Task: estimate the PET-MAD-S 1.6 (machine-learned potential) result for a (110)-oriented surface of cubic AuAlGa (F-43m) (thickness t = 6.4 Å).
Answer: specific surface energy 1.08 J/m^2